First-principles data

At the r2SCAN level, Zn3TeO6 [C2/c] shows a magnetic moment per atom of 0.00 μB/atom. At the r2SCAN+rVV10 level, Mg4SnO5 [P4mm] shows a magnetic moment per atom of 0.00 μB/atom. According to r2SCAN+rVV10, Cs3Ba2SrBi3 [Amm2] has a bulk modulus B of 18 GPa. At the r2SCAN+U level, Ag2Cu3O4 [C2/m] shows a mass per unit volume of 7.51 g/cm³ and a density of states at the Fermi level of 0.017 per eV per atom. According to r2SCAN+U, GaF [P4/nmm] has a magnetic moment per atom of 0.00 μB/atom. At the G0W0@HSE06 with spin-orbit coupling level, KNaHgGe [P2_1/m] (start: HSE06) shows a G0W0 class margin of 0.43 eV, an E_inv (G0W0, negative for inverted bands) of 0.43 eV and a lasting inversion energy from one-shot GW of 0.43 eV. According to G0W0@HSE06 with spin-orbit coupling, InGaSbAs [P3m1] (start: HSE06) has a G0W0 class margin of 0.08 eV. According to r2SCAN+U+rVV10, VMoF8 [P-1] has a computed Eg (direct) of 0.95 eV. At the r2SCAN level, FeTa3N6 [P-1] shows a largest atomic magnetic moment of 3.46 μ_B, a magnetization of 0.00 T and a magnetic energy difference ΔE = E_other − EFM (lowest-energy other order) of -151 meV per magnetic atom. At the r2SCAN level, the (10-1) Y2VMnC3 surface [C2/m] shows a surface energy of 1.88 J m-2. According to r2SCAN, MgWN2 [P63/mmc] has a modulus of rigidity of 214 GPa and a Young's modulus of 512 GPa. At the r2SCAN+rVV10 level, BNO4 [P2_1] shows an enthalpy of formation of -1.14 eV/atom. According to r2SCAN, V3In2Sn5 [Pmc21] has a largest atomic magnetic moment of 2.17 μ_B, a magnetization of 0.00 T and a magnitude of the spin polarization at the Fermi level of 0.00 %. According to r2SCAN+rVV10, Mg2NiP2 [Pmc2_1] has a mass per unit volume of 3.54 g/cm³, an energy above the lowest-energy combination of other phases of 153 meV/atom, a cohesion energy of 3.69 eV/atom and a density of states at the Fermi level of 0.51 per eV per atom. At the r2SCAN level, BeTl2GeSb4 [I-4] shows an enthalpy of formation of 0.06 eV/atom. According to r2SCAN+rVV10, CdMoTe2 [Cm] has a volume of 31.9 Å^3/atom. According to r2SCAN, Ni9Sn [Cmmm] has a volume of 11.4 Å^3/atom. According to r2SCAN, the (10-10) LiSi2N3 surface [P6_1] has an ionization potential of 5.25 eV. According to r2SCAN+rVV10, the (102) chalcopyrite ZnGeSb2 surface has a surface energy of 0.73 J m-2. According to r2SCAN+rVV10, Ag5TiS4 [P2_1/c] (remark: the magnetic order is undecided) has a magnetic moment per atom of 0.01 μB/atom. According to r2SCAN, the (001) Zr6O2N surface [Pnnm] has a surface energy of 1.82 J m-2. According to r2SCAN, the (001) surface of TiMnCo4Ge2 [Amm2] has a surface energy of 1.76 J m-2. At the r2SCAN+rVV10 level, Au2SbI [C2/m] shows a mass per unit volume of 9.60 g/cm³, an energy above the lowest-energy combination of other phases of 55 meV/atom, a cohesion energy of 3.05 eV/atom and a density of states at the Fermi level of 0.18 per eV per atom. According to r2SCAN+U, TlCu3O4 [Fm-3m] has a computed Eg (direct) of 0.55 eV.